formula & symmetry & case & theory & remark & result \\
\hline
4H-silicon carbide & P6$_{3}$mc & Au substituting for Si (AuSi), h configuration on the Si sublattice, M(q = 0) = 3 μ_B, M(q = -1) = 2 μ_B & DFT-HSE06 & such values missed their lab check & FWHM at 0 K of the luminescence from electron capture by a centre of charge 0 0.31 eV; PL band width W(0 K) for hole capture by the -1 state 0.31 eV \\
monoclinic hafnium oxide & P2$_{1}$/c & F substituting for O next to an O vacancy (FO–VO), at O sites with 4 Hf neighbors (average 2.20 Å) and 3 Hf neighbors (average 2.08 Å), spin moment 1 μB in the +2 charge state and 0 μB in the +1 charge state, with the +2 charge state in a metastable structure & DFT-r2SCAN & the pair isn't bound at some charges; such values missed their lab check & FWHM at 0 K of the luminescence from electron capture by a centre of charge +2 0.47 eV \\
zincblende gallium arsenide & - & Si substituting for Ga next to an As vacancy (SiGa–VAs), net magnetization 1 μB (q = +1), 0 μB (q = 0) & HISS & one charge is never the lowest (negative U); such values missed their lab check & FWHM at 0 K of the luminescence from electron capture by a centre of charge +1 0.21 eV \\
alpha-quartz SiO2 & P3221 & interstitial Ir, net spin 0 μB at charge +3 and 1 μB at charge +2, in a metastable form at charge +2 & DFT-HSE06 & a lower electronic state was found; an unsure charge correction; such values missed their lab check & FWHM at 0 K of the luminescence from electron capture by a centre of charge +3 0.58 eV \\
ordered Hf$_{0.5}$Zr$_{0.5}$O$_{2}$ & Pc & O vacancy (VO), O site, 2 Hf + 1 Zr neighbours at a mean 2.11 Å, net moment 0 μB at charge +2 and 1 μB at charge +1 & HISS & the host also self-traps holes; such values missed their lab check & PL band width W(0 K) for hole capture by the +1 state 0.52 eV \\
sinoite (disilicon dinitride oxide) & - & Si vacancy (VSi), net magnetization 1 μB (q = +1), 0 μB (q = 0) & HISS & such values missed their lab check & FWHM at 0 K of the luminescence from electron capture by a centre of charge +1 0.68 eV \\
α-Al2O3 & R-3c & Cr on Al's site, net spin 3 μB at charge 0 and 4 μB at charge -1 & DFT-r2SCAN & such values missed their lab check & PL band width W(0 K) for hole capture by the -1 state 0.76 eV \\
β-Ga2O3 & C2/m & vacancy of O next to a vacancy of O, on the O site with 3 Ga neighbours at a mean 1.91 Å and the O site with 3 Ga neighbours at a mean 1.87 Å, net spin 1 μB at charge +1 and 0 μB at charge 0, in a metastable form at charge 0 & DD-r²SCAN & one charge is never the lowest (negative U); one vibration describes it poorly; the host also self-traps holes; such values missed their lab check & PL band width W(0 K) for hole capture by the 0 state 0.45 eV \\
wurtzite AlN & P63mc & vacancy of Al, net spin 2 μB at charge +1 and 3 μB at charge 0 & DFT-r2SCAN & may be a broken-symmetry spin state; such values missed their lab check & FWHM at 0 K of the luminescence from electron capture by a centre of charge +1 0.43 eV \\
baddeleyite (zirconia) & - & H interstitial (H$_{\mathrm{i}}$), net magnetization 0 μB (q = +1), 1 μB (q = 0) & DFT-HSE06 & one charge is never the lowest (negative U); the host also self-traps holes; such values missed their lab check & PL band width W(0 K) for hole capture by the 0 state 0.54 eV \\
diamond-cubic germanium & Fd$\bar{3}$m & lattice vacancy (VGe), net magnetization 0 μB (q = 0), 1 μB (q = -1) & DFT-r2SCAN & the spin is unsure; depends on the cell's size; such values missed their lab check & PL band width W(0 K) for hole capture by the -1 state 0.03 eV \\
β-silicon nitride & P6$_{3}$/m & Sb substituting for N (SbN), N site surrounded by 3 Si atoms averaging 1.74 Å away, m$_{tot}$(q = 0) = 0 μB, m$_{tot}$(q = -1) = 1 μB & DFT-HSE06 & it has rearranged away from the named sites; one charge is never the lowest (negative U); such values missed their lab check & PL band width W(0 K) for hole capture by the -1 state 0.71 eV \\
diamond (carbon) & - & substitutional Ge dopant next to a lattice vacancy (GeC–VC), net magnetization 1 μB (q = +1), 2 μB (q = 0) & DFT-HSE06 & such values missed their lab check & FWHM at 0 K of the luminescence from electron capture by a centre of charge +1 0.21 eV; PL band width W(0 K) for hole capture by the 0 state 0.20 eV \\
zincblende Si$_{0.5}$Ge$_{0.5}$ & - & Se substituting for Si (SeSi), atomically ordered alloy, net magnetization 1 μB/cell (q = +1), 0 μB/cell (q = 0) & HISS & such values missed their lab check & FWHM at 0 K of the luminescence from electron capture by a centre of charge +1 0.06 eV; PL band width W(0 K) for hole capture by the 0 state 0.06 eV \\
diamond cubic silicon & Fd$\bar{3}$m & substitutional Zn dopant next to the Ni interstitial (Zn$_{\mathrm{Si}}$–Ni$_{\mathrm{i}}$), net magnetization 2 μB (q = 0), 1 μB (q = -1) & HISS & the spin is unsure; such values missed their lab check & FWHM at 0 K of the luminescence from electron capture by a centre of charge 0 0.11 eV; PL band width W(0 K) for hole capture by the -1 state 0.10 eV \\
wurtzite gallium nitride & P6$_{3}$mc & Ru substituting for Ga (RuGa), total magnetic moment 3 μB for q = 0 and 4 μB for q = -1, metastable configuration at q = 0 & DD-r²SCAN & a lower electronic state was found; the spin is unsure; such values missed their lab check & PL band width W(0 K) for hole capture by the -1 state 0.34 eV \\
IGZO & P2/m & Li substituting for Zn next to an In vacancy (LiZn–VIn), cation-ordered structure, In site coordinated by 6 O, average distance 2.19 Å, total magnetic moment 1 μB for q = -1 and 2 μB for q = -2, metastable configuration for q = -1 & DD-r²SCAN & may be a broken-symmetry spin state; one charge is never the lowest (negative U); such values missed their lab check & FWHM at 0 K of the luminescence from electron capture by a centre of charge -1 0.54 eV \\
A-type lanthanum oxide & - & Mn substituting for La (MnLa), net magnetization 2 μB (q = +4), 1 μB (q = +3) & DD-r²SCAN & the spin is unsure; may be a broken-symmetry spin state; such values missed their lab check & FWHM at 0 K of the luminescence from electron capture by a centre of charge +4 0.46 eV \\